Simulation summary

In₂PAs(010) surface [Cm], film 8.5 angstroms in thickness / r2SCAN / conduction band minimum below the vacuum level: 3.91 eV
CdK₂GeO₄(100) surface [I4̄], film 8.8 angstroms in thickness / HISS / conduction band minimum below the vacuum level: 2.85 eV